r2SCAN+rVV10 gives single Rh atom on suspended 1H-MoS<sub>2</sub> monolayer with a nearest opposite-face pair of S vacancies at 4% biaxial tension (adsorbed state, 79-atom supercell of the sheet) a highest occupied molecular orbital (HOMO) energy with respect to the vacuum on the atom's side of the sheet of -5.74 eV and a LUMO energy referenced to vacuum at the atom-bearing face of -5.14 eV.
ωB97M-V/SMD//B3LYP-D4 predicts that Si-Si bond cleavage in SiHF<sub>2</sub>-SiH<sub>3</sub> (a cluster model of silicon) by HF<sub>2</sub>⁻ in aqueous solution (with 3 extra explicit water molecules and 1 M etchant, via an associative route) (remark: this method missed its lab check; in ωB97M-V/SMD it lies below a neighboring minimum, so is no barrier from that side) has a Gibbs free energy of the fourth transition state (2 H transfers) relative to the separated reactants at 25 °C of 12.3 kJ mol⁻¹.
ωB97M-V/SMD//B3LYP-D4 gives the Ti–O bond-breaking reaction with two HF in aqueous etching of TiO<sub>2</sub>, modeled by the Ti(OH)<sub>3</sub>-OTi(OH)<sub>3</sub> cluster (3 extra explicit H2O, [preassociated etchant] = 1 M, via initial coordination of the entering group to the metal) (remark: this method missed its lab check; includes the metal's uptake of water; the metal may hold too few waters; forms with a further bridge, which can be much lower, were left out) an electronic energy of the reactant complex relative to the isolated reactants of -82.9 kJ mol⁻¹, an electronic energy of TS1 (Ti–F bond formation) relative to the isolated reactants of -56.8 kJ mol⁻¹, an electronic energy of INT1 (scissile bond intact, new group other than water bound to the metal) relative to the isolated reactants of -61.3 kJ mol⁻¹, an electronic energy of the transition state involving 2 hydrogen transfers (TS2) referenced to the infinitely separated reactants of -59.9 kJ mol⁻¹, a second-intermediate electronic energy (bond not yet cleaved, incoming non-water group coordinated to the metal, zero at infinitely separated reactants) of -123.6 kJ mol⁻¹ and an electronic energy of the third transition state relative to the separated reactants (Ti-F forms and 2 H transfers) of -88.5 kJ/mol.
LAK + Boltzmann transport with a constant mean free path gives hexagonal B<sub>2</sub>Ir<sub>3</sub>Y (No. 191) (DFT-r2SCAN optimised crystal structure) (remark: not checked against measurements) a transverse orbital magnetoresistance ratio averaged over three axes for field times mean free path of 100 T nm of 1.6 %, a transverse orbital magnetoresistance ratio averaged over three axes for field times mean free path of 1000 T nm of 46 %, an orbital contribution to the longitudinal magnetoresistance at Bλ = 100 T nm, averaged over x, y and z of 0.68 % and an orbital contribution to the longitudinal magnetoresistance at Bλ = 1000 T nm, averaged over x, y and z of 12 %.